First-principles data

formula, case, method, remark, "E_bind (> 0 if bound) relative to interstitial H 3.8 Å into amorphous HfO2, EF at mid-gap (a-HfO2) [eV]"
O vacancy with added H near the amorphous HfO2/amorphous SiO2 interface, 2.7 Å into the amorphous HfO2 from interface 1, r²SCAN, one site in one model; includes a wider rearrangement of the stack; a lower structure may be missing; not checked against measurements, -0.29